{"formula": "hydroxylated α-quartz SiO₂(0001) with 9.7 geminal silanols per nm²", "case": "etch step (*O)2Si(OH)2 + HF(g) → (*O)2SiF(OH) + H2O(g) (HF replacing OH, with a neighbouring group of the surface as the proton's relay), periodic surface cell, 1.44 nm² in area", "xc": "ωB97M-V//r²SCAN+rVV10 with a CCSD(T) cluster correction", "remark": "r2SCAN+rVV10 missed its lab check on barriers; a lower path may exist", "activation barrier (from the adsorbed state) [eV]": 1.45, "transition-state energy (relative to the separated reactants) [eV]": 1.00, "reverse barrier (from the adsorbed products) [eV]": 1.45}